Calculated properties

Task: estimate the r2SCAN-D4//ωB97X-D3(BJ) result for the gas-phase dissociative electron attachment e⁻ + MgCp(vinyl) → MgCp⁻ + C2H3 (remark: not checked against measurements).
Answer: thermodynamic threshold (T = 0 K) 2.06 eV

Task: estimate the r2SCAN-D4/SMD//B3LYP-D4 with no outer waters result for the electrochemical reduction of [GeCl2(OH)3]⁻(aq) to [GeCl2(OH)]⁻(aq) + 2 H2O by 2 e⁻ and 2 H⁺ (remark: the same calculation in ωB97M-V/SMD missed its lab check; the method's mean absolute error on like measurements is 0.26 V).
Answer: standard reduction potential vs. SHE -0.13 V

Q: What does r2SCAN+rVV10//rev-vdW-DF2 give for the reaction Cu(acac)2(g) + 2/3 NH3(g) → Cu(s) + 2 CH3CCH(g) + 2 CH2CO(g) + 1/3 N2(g) + 2 H2O(g) (acac: acetylacetonate) (remark: this method missed its lab check, putting depositions too far uphill)?
A: The reaction energy (electronic) is 6.78 eV, the Gibbs reaction energy at 200 °C, all gases at 1 bar each is 2.59 eV, the Gibbs reaction energy at 300 °C, all gases at 1 bar each is 1.81 eV and the Gibbs reaction energy at 400 °C, all gases at 1 bar each is 1.05 eV.

Q: What does PBEsol ΔSCF on r2SCAN+rVV10 geometries give for a P atom (bonded to 3 H, and to Hf of the surface) of intact adsorbed PH3 on OH-terminated m-HfO2(001) (7.6 bridging OH nm⁻²) (coverage 0.95 per nm²) (remark: its lab check passed, but had no case like this)?
A: The binding energy E_b of the phosphorus 2p3/2 level with respect to the vacuum level of the surface without adsorbates (calibrated to one measured line) is 136.49 eV.

Q: What does RPBE//r2SCAN+rVV10 give for the reaction H* + Br* → HBr(g) (recombinative desorption) at the two atoms of one dimer (Ge-H and Sn-Br) on otherwise adsorbate-free Ge(001)-(2×1) (2.56 nm² cell) (remark: not checked against measurements; other bonds change too)?
A: The reaction energy with products at infinite separation is 1.33 eV.

Task: estimate the ωB97M-V/C-PCM//B3LYP-D4 result for the aqueous cleavage of the Ge-Ge bond of GeH2-Ge on an edge of a ten-atom cage cut from germanium and capped with H, as on a (100) face (a cluster model of germanium) by water (3 further explicit waters, in pure water, direct path with no adduct) (remark: this method missed its lab check; no saddle was found, so a constrained structure stands in for it).
Answer: first-step activation free energy measured from the separated reactants (Ge–O formation with Ge–Ge scission and H transfer, 25 °C) 174.3 kJ mol⁻¹

Q: What does HSE06-D3(BJ)//r2SCAN+rVV10 with a ωB97M-V cluster correction give for the reaction Sb(CH3)3(g) → Sb(CH3)2* + CH3* (dissociative adsorption) at the two atoms of one dimer (bare Ge and bare Ge) on otherwise H-terminated Ge(001)-(2×1) (2.56 nm² cell) (remark: r2SCAN+rVV10 missed its lab check on barriers; one fragment hasn't reached its own site; other bonds change too)?
A: The backward reaction barrier is 2.32 eV.

Q: What does HISS give for a C dangling bond (backed by three C, a C on a Si site of the top layer) with added SH near the interface of SiO2 on the polar faces of 4H-SiC (model 4) (1.1 Å into the 4H-SiC from interface 1, the Si face, (0001), of 4H-SiC against SiO2) (remark: one site in one model; a metastable level in HSE06; a lower structure may be missing; the passivant also bonds to other atoms; its rebonding leaves an atom further out short of a bond; its depth differs with its charge; the same calculation in HSE06 missed its lab check)?
A: The (+2/+1) charge transition level above the VBM of 4H-SiC is 0.22 eV.

Task: estimate the optB88-vdW//rev-vdW-DF2 result for Al(CH3)2Cl_ad on the IrAl(110) facet terminated by both Al and Ir and already bearing CH3 at a surface density of 7.8 nm⁻² (1.02 nm² cell) (remark: the same calculation in rev-vdW-DF2 missed its lab check on clean surfaces).
Answer: energy of adsorption (negative = exothermic) -0.69 eV

Task: estimate the r2SCAN ΔSCF on HSE06 geometries result for an N atom (bonded to 4 Ga at 1.94 to 1.96 Å; 3.2 Å from the defect's centre; 6.1 Å into the GaN from the interface at the N face (000-1) of GaN) at an N vacancy (charge 0; spin moment 1 μB; 6.2 Å into the GaN from the interface at the N face (000-1) of GaN) in a stack of pseudomorphic Al0.25Ga0.75N/GaN(0001) (remark: atoms' shifts narrowly missed their lab check; one small model of the interface; the alloy is an ordered stand-in; the mean of any spin-split line).
Answer: N 1s binding energy shift with respect to the same atom without the defect -0.14 eV

Q: What does RPBE//rev-vdW-DF2 give for the reaction Ru(chd)(CO)* → Ru(chd)* + CO* on Al/Ru-terminated RuAl(110) (chd: 1,3-cyclohexadiene) (remark: this method puts whole depositions too far uphill)?
A: The surface reaction energy ΔE, each adsorbate in its own cell is -0.42 eV.

Q: What does DD-PBE0 give for interstitial hydrogen in amorphous indium tin zinc oxide (In:Sn:Zn = 4:1:1) (150-atom sample no. 3, Fermi level at the conduction band minimum, against ½H2) (remark: a learned potential made the glass; not checked against measurements; includes a lasting rearrangement of the glass)?
A: The lowest formation energy over all sites for a hydroxyl next to two trapped electrons at charge -1 is 0.17 eV.

Q: What does r2SCAN+rVV10 give for the band of the scissor of NH2 bonded to Si (mixed with the scissor of NH2 bonded to Hf and Si; the higher in wavenumber of 2 such; one mode per cell) at the reacting site after the step N-H* + Hf(NMe2)4 → N-Hf(NMe2)3* + HNMe2 on β-Si3N4(10-10) surface terminated with 4.5 NH2 and 4.5 NH per nm² (1.3 nm² cell) (remark: not checked against measurements; the product may have lower forms)?
A: The absolute IR intensity A per cell (E-field perpendicular to the surface) is 9.4 km/mol.

Q: What does DD-r2SCAN + one-dimensional multiphonon theory with HSE06 coupling give for substitutional C on the O site in monoclinic ZrO2 in P2_1/c (on the O site with 3 Zr neighbours at a mean 2.09 Å, net spin 2 μB at charge +2 and 1 μB at charge +1, in a metastable form at charge +1) (remark: one charge is never the lowest (negative U); the spin is unsure; from an extrapolated curve; other routes probably dominate; such values missed their lab check badly, and real capture can be far faster)?
A: The σ_n (direct multiphonon, 300 K, q = +2) is 1e-19 cm².

Q: What does r2SCAN+rVV10 give for the reaction Cr* + 3 F* + 2 HNMe2(g) → Cr vacancy + CrF(NMe2)2(g) + 2 HF(g) at a top Cr atom (originally bonded to 5 F) on fivefold site of CrF3(01-12) (1.27 nm² cell) (remark: this method missed its lab check on which materials etch; includes a rearrangement of the surface)?
A: The overall ΔE per removed atom is 7.13 eV.

Q: What does rev-vdW-DF2//r2SCAN+rVV10 give for the reaction 1/2 I2(g) → I(surface) on I-covered Rh(100) at a coverage of 0.9 I atoms/nm², starting from the clean surface (1.15 nm² cell) (remark: r2SCAN+rVV10 missed its lab check)?
A: The mean energy of reaction for building up this coverage from zero is -2.71 eV.

Task: estimate the DFT-r2SCAN result for an added helium atom in amorphous W2N (mean over cells, without zero-point energy) (remark: not checked against measurements; leaves out a cell with no converged saddle; for H in metallic glasses such barriers are mostly above the measured ones; a learned potential made the glass).
Answer: E_P per atom, from He gas 4.18 eV and diffusion activation energy 3.17 eV

Task: estimate the rev-vdW-DF2 result for the band of the Al-N stretch of NH3 bonded to Al (mixed with the motion of the slab's own bonds; wag of NH2 bonded to Al; 5 modes per cell) on AlN(0001) surface with 75% of the surface Al sites terminated by NH2 and 25% by NH3 (1.0 nm² cell) (remark: the slab has an unscreened polarization field).
Answer: mean bond length ⟨r⟩ of the stretching bonds 1.943 angstrom

Q: What does DFT-HSE06 give for substitutional Sc on the Si site in 4H-SiC in P6_3mc (4H polytype, charge 0, spin 1/2, on the quasi-cubic site of Si, about Cs symmetry, nucleus: C with 3 Si at 1.83 to 1.84 Å and 1 Sc at 2.11 Å, 3.57 Å from the atom with the most spin, mean of 2 alike)?
A: The isotropic HFCC for ¹³C is 2.38 MHz, the ¹³C anisotropic hyperfine parameter b (A∥ = a + 2b) is 3.89 MHz, the local spin population from Voronoi analysis is 0.035 electrons, the s-projected spin magnetization within the atom's PAW sphere is 0.001 electrons and the net p-electron spin within the atom's projector augmented-wave sphere is 0.020 electrons.

Q: What does transition-state theory with Eckart tunneling on PW6B95-D3(BJ)//ωB97X-D3(BJ) give for the gas-phase protolysis Mo(CH2CHCH2)Cp(CO)2 + HBr → MoCpBr(CO)2 + CH3CHCH2 (remark: the same calculation in ωB97M-V missed its lab check on rates)?
A: The log10 of the high-pressure-limit rate constant (cm³ molecule⁻¹ s⁻¹) at 100 °C is -21.7, the log10 of the high-pressure-limit rate constant (cm³ molecule⁻¹ s⁻¹) at 200 °C is -20.0, the log10 of the high-pressure-limit rate constant (cm³ molecule⁻¹ s⁻¹) at 300 °C is -18.8 and the log10 of the high-pressure-limit rate constant (cm³ molecule⁻¹ s⁻¹) at 400 °C is -18.0.

Q: What does DFT-HSE06 give for Re on Sn's site in rutile SnO2 in P42/mnm (net spin 1 μB at charge +2 and 2 μB at charge +1)?
A: The generalised configuration coordinate offset ΔQ between the +2 and +1 charge states is 1.42 amu^½ Å and the max. atomic displacement, +2/+1 is 0.08 angstrom.

Task: estimate the DFT-r2SCAN result for substitutional vanadium on the Si site in molybdenum silicide Mo3Si in Pm-3n (rich limits set by the pure elements or spontaneous vacancies, ignoring other compounds) (remark: not checked against measurements).
Answer: heat of solution of bulk vanadium at the Mo-rich limit 0.19 eV and heat of solution of bulk vanadium at the Si-rich limit 1.51 eV

Task: estimate the r2SCAN+rVV10//rev-vdW-DF2 result for the reaction Ti(CH3)2Cp2(g) + 2 SiH3CH3(g) → TiSi2(s) + 2 CpH(g) + 4 CH4(g) (remark: this method missed its lab check, putting depositions too far uphill).
Answer: reaction energy (electronic) -1.77 eV, Gibbs reaction energy at 200 °C, all gases at 1 bar each -3.28 eV, Gibbs reaction energy at 300 °C, all gases at 1 bar each -3.65 eV and Gibbs reaction energy at 400 °C, all gases at 1 bar each -4.00 eV

Q: What does DD-r2SCAN give for substitutional Mg on the Al site next to a missing O atom in rhombohedral AlLaO3 in R-3c (in its lowest form at each charge) (remark: rough, as the host's stress is far from linear; not checked against measurements)?
A: The linear pressure coefficient of ε(+1/0) − E_VBM is 0 meV/GPa and the pressure coefficient of the (+1/0) transition level relative to the conduction band, as depth below the CBM is -8 meV/GPa.